Calculated properties

KHgICl2 [P21/m] / r2SCAN+rVV10 / absolute value of the nuclear quadrupole coupling constant of mercury: 291 MHz / Hg NQR frequency ν_NQR (highest line): 158 MHz
KIrF6 [R-3] / r²SCAN / absolute value of the nuclear quadrupole coupling constant of iridium: 916 MHz / Ir NQR frequency ν_NQR (highest line): 461 MHz
Eu2PdAuIn4 [Amm2] / r²SCAN / absolute value of the nuclear quadrupole coupling constant of gold: 111 MHz / Au NQR frequency ν_NQR (highest line): 56.2 MHz
Ca3Ir4Ge4 [I-43m] / r²SCAN / absolute value of the nuclear quadrupole coupling constant of iridium: 130 MHz / Ir NQR frequency ν_NQR (highest line): 64.9 MHz
BaCoGa [P4/nmm] / r2SCAN+rVV10 / absolute value of the nuclear quadrupole coupling constant of cobalt: 39.7 MHz / Co NQR frequency ν_NQR (highest line): 8.51 MHz / electric field gradient (EFG) V_zz at gallium nuclei: 4.31 ×10²¹ V/m² / Ga-site field-gradient asymmetry parameter: 0.01 / absolute value of the nuclear quadrupole coupling constant of gallium: 17.8 MHz / Ga NQR frequency ν_NQR (highest line): 8.92 MHz
Ca2Rh3Ir2B4 [Fmmm] / r²SCAN / absolute value of the nuclear quadrupole coupling constant of iridium: 590 MHz / Ir NQR frequency ν_NQR (highest line): 301 MHz
CsHgIn2Br8 [R-3] / r2SCAN+rVV10 / absolute value of the nuclear quadrupole coupling constant of mercury: 2.47 MHz / Hg NQR frequency ν_NQR (highest line): 1.24 MHz
NaIrIn3 [Cmmm] / r²SCAN / absolute value of the nuclear quadrupole coupling constant of iridium: 158 MHz / Ir NQR frequency ν_NQR (highest line): 88.4 MHz